cubic GdNi₄In [F4̄3m, cubic] was studied in MGGAC, where its electronic DOS in a window of about ±0.2 eV centered on the Fermi energy equals 0.650 states/eV per atom, its spin polarisation in the vicinity of the Fermi level equals 22.35 % and its maximum spin magnetic moment on a single atom equals 6.905 Bohr magnetons.

Within GGA-PBEsol, cubic BePb₃S₄ [P4̄3m, cubic] (remark: doubtful: the cell is unstable against strain in DFT) is found to have a c11 of 53.50 GPa, a c12 of 45.11 GPa and a c44 of -35.82 GPa.